Simulation summary

| Crystal | System | Method | Remark | Result |
|---|---|---|---|---|
| elementary step *N₂H₄ → 2 *NH₂ on Mo(110) in the presence of 12.5 preadsorbed CO species per nm² | A = 1.12 nm² | harmonic transition-state theory on r2SCAN+rVV10//rev-vdW-DF2 | the same calculation in rev-vdW-DF2 missed its lab check on clean surfaces' barriers; any barrier to entering the layer is left out | common logarithm of the reaction probability per surface collision from the gas phase at 300 °C, layer blocking not included -0.2 |
| the reaction (CH3)2NNH2* → N(CH3)2* + NH2* on Ru(0001) precovered with 5.9 CH3 per nm² | 1.02 nm² cell | harmonic transition-state theory on RPBE//rev-vdW-DF2 | any barrier to entering the layer is left out; may be too fast, as any rise to the separated fragments isn't counted | common logarithm of the reaction probability per surface collision from the gas phase at 300 °C, layer blocking not included -15.2 |
| reaction SiH3N(CH3)2* → N(CH3)2* + SiH3* on Si-terminated IrSi(011) (axes b < a < c) precovered with 5.1 F per nm² | A = 1.57 nm² | harmonic transition-state theory on rev-vdW-DF2 | this method missed its lab check on clean surfaces' barriers; the surface itself rearranges; any barrier to entering the layer is left out; only an estimate, as no saddle converged; may be too fast, as any rise to the separated fragments isn't counted | common logarithm of the reaction probability per surface collision from the gas phase at 300 °C, layer blocking not included -3.6 |
| the reaction MoF5* → MoF4* + F* on Si-terminated tetragonal MoSi2(112) precovered with 19.4 Mo per nm² | 1.24 nm² cell | harmonic transition-state theory on r2SCAN+rVV10//rev-vdW-DF2 | the same calculation in rev-vdW-DF2 missed its lab check on clean surfaces' barriers; the surface itself rearranges; the barrier may be far too high, as the top wasn't joined to the reactant; no saddle, as the path falls straight to the products; may be too fast, as any rise to the separated fragments isn't counted; further bonds break past the saddle | log10 of the reaction probability per incident gas molecule at 300 °C 0.0 |